Relaxed structures from a DFT study of one impact of a neutral 25 eV Ne atom on Si(100)-(2×1), with one Br on each dimer atom; incident along the normal, on a line that passes 0.93 Å from Br 2.1 Å above the top and 0.70 Å from Si at the top

They can include metastable forms, forms that only their symmetry keeps from distorting, and reference structures, such as a clean host or a free molecule. Many lattices were held, and may come from another functional. Learned potentials proposed many of the starting structures, and made any amorphous part.

A slab after an impact (15 Br, 32 H and 144 Si atoms, net moment 1 μB), relaxed in r2SCAN with the first 64 atoms held:
191
Lattice="10.8715 10.8715 0 -10.8715 10.8715 0 0 0 27.7" pbc="T T F"
H 0.806 0.806 2.004
H 1.912 1.912 2.004
H -1.914 3.522 2
H 3.524 3.524 2.004
H -0.804 4.632 2
H 4.63 4.63 2.004
H -4.63 6.241 2.004
H 0.804 6.24 2
H 6.242 6.242 2.004
H -3.524 7.348 2.004
H 1.914 7.349 2
H 7.348 7.348 2.004
H -7.35 8.958 2
H -1.912 8.959 2.004
H 3.522 8.958 2
H 8.959 8.959 2.004
H -6.24 10.067 2
H -0.806 10.066 2.004
H 4.632 10.067 2
H 10.066 10.066 2.004
H -4.632 11.676 2
H 0.806 11.677 2.004
H 6.24 11.676 2
H -3.522 12.785 2
H 1.912 12.784 2.004
H 7.349 12.785 2
H -1.914 14.394 2
H 3.524 14.395 2.004
H -0.804 15.503 2
H 4.63 15.502 2.004
H 0.804 17.111 2
H 1.914 18.221 2
Si 0 0 2.927
Si -2.718 2.718 2.927
Si 2.718 2.718 2.927
Si -5.436 5.436 2.927
Si 0 5.436 2.927
Si 5.436 5.436 2.927
Si -8.154 8.154 2.927
Si -2.718 8.154 2.927
Si 2.718 8.154 2.927
Si 8.154 8.154 2.927
Si -5.436 10.872 2.927
Si 0 10.872 2.927
Si 5.436 10.872 2.927
Si -2.718 13.589 2.927
Si 2.718 13.589 2.927
Si 0 16.307 2.927
Si -1.359 1.359 4.286
Si -4.077 4.077 4.286
Si 1.359 4.077 4.286
Si -6.795 6.795 4.286
Si -1.359 6.795 4.286
Si 4.077 6.795 4.286
Si -9.513 9.513 4.286
Si -4.077 9.513 4.286
Si 1.359 9.513 4.286
Si 6.795 9.513 4.286
Si -6.795 12.231 4.286
Si -1.359 12.231 4.286
Si 4.077 12.231 4.286
Si -4.077 14.948 4.286
Si 1.359 14.948 4.286
Si -1.359 17.666 4.286
Si 0 2.718 5.646
Si -2.716 5.43 5.618
Si -5.432 8.146 5.646
Si -0.003 8.161 5.623
Si -8.162 10.871 5.614
Si -2.718 10.875 5.646
Si 2.721 10.873 5.625
Si -5.461 13.605 5.598
Si 5.434 13.587 5.632
Si -2.715 16.316 5.618
Si 0.013 19.002 5.635
Si 2.709 5.453 5.651
Si 5.437 8.161 5.65
Si 8.156 10.873 5.651
Si 0.007 13.586 5.65
Si 2.727 16.293 5.66
Si -4.135 12.248 6.935
Si -1.366 4.1 6.985
Si -4.055 6.77 6.987
Si 1.355 6.847 7
Si -6.832 9.507 6.963
Si -1.336 9.507 6.995
Si 4.079 9.549 6.996
Si -9.495 12.219 6.982
Si 1.386 12.217 6.999
Si 6.788 12.255 7.001
Si 4.088 14.914 7.022
Si -6.784 14.953 6.979
Si -1.364 14.973 6.973
Si 1.346 17.634 7.02
Si -4.053 17.665 6.985
Si -1.329 20.371 6.978
Si -2.816 13.656 8.242
Si -0.013 5.475 8.326
Si -2.684 8.122 8.335
Si -10.83 10.841 8.337
Si -5.496 10.892 8.282
Si -8.128 13.578 8.327
Si -5.423 16.314 8.329
Si -2.667 19.003 8.334
Si 2.698 19.026 8.345
Si -2.728 2.755 8.351
Si -5.395 5.396 8.354
Si 2.695 8.241 8.365
Si 0.029 10.865 8.356
Si 5.426 10.91 8.369
Si 2.757 13.522 8.402
Si 0.004 16.254 8.405
Si -4.154 9.474 9.535
Si -1.489 12.246 9.47
Si -1.343 1.356 9.605
Si 1.364 4.093 9.599
Si 4.073 6.83 9.611
Si 6.819 9.512 9.613
Si 4.058 17.614 9.622
Si -6.791 12.231 9.734
Si 1.337 14.805 9.742
Si -4.079 14.983 9.74
Si -4.044 4.093 9.805
Si -1.323 6.807 9.774
Si -9.49 9.509 9.772
Si 1.392 9.584 9.844
Si -1.317 17.673 9.76
Si 4.11 12.222 9.86
Si -2.812 10.863 10.787
Si 0.011 2.726 10.915
Si 2.714 5.461 10.92
Si -5.447 8.136 10.916
Si 5.455 8.163 10.936
Si 8.181 10.866 10.932
Si -0.246 13.49 10.959
Si 2.723 16.255 10.972
Si -8.133 10.883 11.146
Si -5.43 13.597 11.097
Si -2.717 16.364 11.121
Si -2.676 5.471 11.183
Si 0.051 8.162 11.158
Si 5.48 13.61 11.214
Si 0.038 19.024 11.17
Si 2.803 10.863 11.326
Si -1.338 9.736 12.209
Si 4.025 4.127 12.334
Si -3.995 12.204 12.328
Si 1.312 1.431 12.387
Si -1.264 4.018 12.413
Si 6.763 6.88 12.372
Si -4.029 6.986 12.405
Si -6.693 9.48 12.39
Si 9.484 9.575 12.41
Si 6.897 12.154 12.424
Si -1.333 14.986 12.401
Si 1.475 17.617 12.43
Si 1.464 6.738 12.465
Si 4.209 9.382 12.506
Si 4.109 15.085 12.472
Si -0.403 11.839 12.71
Si 1.798 11.977 13.216
Si 5.038 5.84 13.546
Si -4.887 10.431 13.534
Si -2.186 13.136 13.533
Si -0.476 0.512 13.606
Si -2.182 2.22 13.616
Si 2.26 3.212 13.582
Si 0.538 4.914 13.628
Si -5.814 6.058 13.622
Si -7.592 7.694 13.618
Si 7.699 8.645 13.618
Si -3.087 8.866 13.557
Si 0.522 15.816 13.596
Si 3.334 7.522 13.695
Si 6.013 10.355 13.656
Si 2.349 14.22 13.78
Br 2.114 10.702 15.026
Br -5.08 15.98 15.51
Br -2.419 8.448 15.65
Br -7.997 13.488 15.638
Br -2.702 2.732 15.715
Br -0.01 5.378 15.734
Br -5.173 5.654 15.714
Br -8.057 8.235 15.728
Br -10.844 10.874 15.711
Br -2.521 13.05 15.733
Br -0.149 16.309 15.662
Br -2.698 18.998 15.726
Br 5.625 10.876 15.781
Br 3.012 7.61 15.904
Br 2.867 14.168 15.946
